Computed values

Task: estimate the r²SCAN shifted to the HSE06 gap result for rhombohedral RbLaO<sub>2</sub> [R-3m].
Answer: refractive index at 589 nm (E ⊥ c) 1.91 and refractive index n in the crystallographic c direction at λ = 589 nm 1.82

Q: What does r²SCAN give for tetragonal ScAuAl<sub>2</sub> [P4/mmm]?
A: The electronic density of states at the Fermi level N(E<sub>F</sub>) is 0.34 per eV per atom.

Q: What does HSE06 give for Li2MnBr5 [Cm]?
A: The theoretical energy band gap is 1.5 eV.

Q: What does r²SCAN give for CaAg4Au4 [I4/mmm]?
A: The electronic density of states at the Fermi level N(E<sub>F</sub>) is 0.31 per eV per atom.

Q: What does r²SCAN give for 121Sb Mössbauer spectroscopy of hexagonal Sc<sub>4</sub>SiC<sub>2</sub>Sb [P-6m2]?
A: The Sb isomer shift relative to InSb is -0.88 mm/s, the Sb Mössbauer quadrupole coupling constant e²qQ is 16.05 mm/s, the electric field gradient V<sub>zz</sub> at Sb is -36.6 ×10²¹ V/m² and the η<sub>Q</sub>(Sb) is 0.00.

Q: What does HSE06 give for rhombohedral RhPd<sub>2</sub>Ag [R-3m]?
A: The theoretical energy band gap is 0.0 eV.

Q: What does r²SCAN give for orthorhombic BiScO<sub>3</sub> [Pnma]?
A: The abs(C<sub>Q</sub>) for Sc is 3.72 MHz and the highest nuclear quadrupole resonance frequency of scandium is 0.754 MHz.

Q: What does r²SCAN give for rhombohedral Sr<sub>3</sub>Ag<sub>2</sub> [R-3]?
A: The interband ε<sub>2</sub> at 3 eV is 3.1 and the interband ε<sub>2</sub> at 5 eV is 1.9.

Task: estimate the r²SCAN result for orthorhombic Ca<sub>2</sub>AuGa [Amm2].
Answer: hyperbolic bandwidth 0.00 eV and average imaginary part of the interband relative permittivity (800–2500 nm) 25

Task: estimate the r²SCAN+rVV10 result for orthorhombic Sr<sub>2</sub>ZnBi<sub>2</sub> [Cmc2<sub>1</sub>].
Answer: bulk modulus B<sub>0</sub> 33 GPa

Q: What does r²SCAN give for V3Ni2N [P4132]?
A: The abs(C<sub>Q</sub>) for Ni is 1.38 MHz, the highest nuclear quadrupole resonance frequency of nickel is 0.695 MHz, the electric field gradient V<sub>zz</sub> at N is -0.34 ×10²¹ V/m², the η<sub>Q</sub>(N) is 0.01, the abs(C<sub>Q</sub>) for N is 0.167 MHz and the highest nuclear quadrupole resonance frequency of nitrogen is 0.125 MHz.

Task: estimate the r²SCAN result for tetragonal Ca<sub>2</sub>CuZn<sub>3</sub>Ga<sub>4</sub> [P-4m2].
Answer: modulus of elasticity in shear 30.2 GPa, E 78.9 GPa, Poisson's ratio 0.30, D<sub>calc</sub> 5.55 g/cm³, bulk modulus 66.5 GPa and universal anisotropy index (5G_V/G<sub>R</sub> + K<sub>V</sub>/K<sub>R</sub> − 6) 0.40

Task: estimate the r²SCAN result for La4Ni2Cu5 [P2/m].
Answer: electric field gradient V<sub>zz</sub> at Ni 4.86 ×10²¹ V/m², η<sub>Q</sub>(Ni) 0.70, abs(C<sub>Q</sub>) for Ni 19.0 MHz and highest nuclear quadrupole resonance frequency of nickel 10.3 MHz

Q: What does r²SCAN give for cubic Ra<sub>2</sub>MgPoO<sub>6</sub> [Fm-3m]?
A: The avg. Bader charge (Ra) is 1.62 e, the avg. Bader charge (Mg) is 1.78 e, the avg. Bader charge (Po) is 2.94 e and the avg. Bader charge (O) is -1.33 e.

Task: estimate the r²SCAN result for orthorhombic BaY<sub>5</sub>Ag<sub>6</sub> [Cmmm].
Answer: Ba 5p electron count per atom (filled states) 5.9, occupied Ba 5p band centre relative to E<sub>F</sub> -13.81 eV, Y 4d electron count per atom (filled states) 2.2, occupied Y 4d band centre relative to E<sub>F</sub> -1.82 eV, Ag 4d electron count per atom (filled states) 9.8 and occupied Ag 4d band centre relative to E<sub>F</sub> -5.17 eV

Q: What does r²SCAN+U give for monoclinic MnPdRuO<sub>6</sub> [C2/c]?
A: The E<sub>hull</sub> is 98 meV atom⁻¹ and the D<sub>calc</sub> is 6.28 g/cm³.

Q: What does r²SCAN give for hexagonal Y<sub>2</sub>O<sub>2</sub>S [P6<sub>3</sub>/mmc]?
A: The electron effective mass m* is 0.68 m0.

Task: estimate the r²SCAN result for orthorhombic Al<sub>2</sub>AmS<sub>4</sub> [Cccm].
Answer: m<sub>e</sub>* (DOS) 0.41 m0, N<sub>c</sub> at 300 K 6.6e+18 cm⁻³, splitting between the lowest CB and the next like-spin CB 0.33 eV, separation between E<sub>c</sub>↑ and E<sub>c</sub>↓ 0.55 eV, effective mass (holes) 25 m0 and hole DOS effective mass 12 m0

Q: What does HSE06 give for orthorhombic KSr<sub>2</sub>NbO<sub>5</sub> [Immm]?
A: The theoretical energy band gap is 4.3 eV.

Task: estimate the r²SCAN+rVV10 result for Co2VTe6 [C2/m].
Answer: mean atomic volume 24 A^3/atom

Q: What does r²SCAN give for orthorhombic LaPd<sub>2</sub>Bi [Pmmn]?
A: The electric field gradient V<sub>zz</sub> at La is -3.93 ×10²¹ V/m², the η<sub>Q</sub>(La) is 0.71, the abs(C<sub>Q</sub>) for La is 19.6 MHz, the highest nuclear quadrupole resonance frequency of lanthanum is 3.97 MHz, the electric field gradient V<sub>zz</sub> at Pd is 13.5 ×10²¹ V/m² and the η<sub>Q</sub>(Pd) is 0.23.

Q: What does r²SCAN give for monoclinic BiZnF<sub>5</sub> [P2<sub>1</sub>/c]?
A: The F 2p electron count per atom (filled states) is 5.7 and the mean energy of the filled fluorine 2p states measured from the valence band edge is -2.60 eV.

Q: What does r²SCAN give for tetragonal Ti<sub>2</sub>Ir<sub>2</sub>In [P4/mbm]?
A: The elastic tensor component C<sub>11</sub> is 265 GPa, the elastic tensor component C<sub>12</sub> is 161 GPa, the elastic tensor component C<sub>13</sub> is 121 GPa, the elastic tensor component C<sub>33</sub> is 338 GPa, the elastic tensor component C<sub>44</sub> is 55.0 GPa and the elastic tensor component C<sub>66</sub> is 65.9 GPa.

Task: estimate the r²SCAN result for orthorhombic CaYNi<sub>2</sub> [Amm2].
Answer: ratio of absorption cross-section to particle volume for a small sphere suspended in water at wavelengths of 400 to 700 nm 18 μm²/μm³ and ratio of absorption cross-section to particle volume for a small sphere suspended in water at wavelengths of 700 to 1350 nm 5.8 μm²/μm³

Q: What does r²SCAN give for hexagonal ScOsGe [P-62m]?
A: The ρλ along the worst axis is 326 ×10⁻¹⁶ Ω m².

Q: What does r²SCAN+rVV10 give for tetragonal RbCeSe<sub>4</sub> [P4/nbm]?
A: The theoretical smallest direct band-gap energy E<sub>g</sub>,dir is 0.68 eV.

Q: What does r²SCAN give for tetragonal La<sub>5</sub>Cu<sub>2</sub>Sb [I4/mcm]?
A: The La 5d electron count per atom (filled states) is 2.3, the occupied La 5d band centre relative to E<sub>F</sub> is -1.50 eV, the La 4f electron count per atom (filled states) is 0.1, the occupied La 4f band centre relative to E<sub>F</sub> is -1.31 eV, the Cu 3d electron count per atom (filled states) is 9.6 and the occupied Cu 3d band centre relative to E<sub>F</sub> is -3.12 eV.

Q: What does r²SCAN+rVV10 give for the 99Ru Mössbauer spectrum of LiRuBr6 [C2/m]?
A: The isomer shift (IS) at the Ru site relative to Ru metal is -0.33 mm/s, the Ru Mössbauer quadrupole coupling constant e²qQ is -0.22 mm/s, the electric field gradient V<sub>zz</sub> at Ru is -2.85 ×10²¹ V/m² and the η<sub>Q</sub>(Ru) is 0.56.

Q: What does r²SCAN give for tetragonal ScMgCo [I4mm]?
A: The Sc 3d PDOS at E<sub>F</sub> (states/eV/Sc atom) is 0.52 and the Co 3d PDOS at E<sub>F</sub> (states/eV/Co atom) is 0.29.

Task: estimate the r²SCAN result for hexagonal Cu<sub>6</sub>AuZn [P-6m2].
Answer: average imaginary part of the interband relative permittivity (800–2500 nm) 20

Q: What does r²SCAN+rVV10 give for rhombohedral RaSrTe<sub>2</sub> [R-3m]?
A: The electron effective mass m* is 0.38 m0.

Task: estimate the r²SCAN result for BiO2 [R3m].
Answer: electronic density of states N(E<sub>F</sub>) with SO coupling 0.14 per eV per atom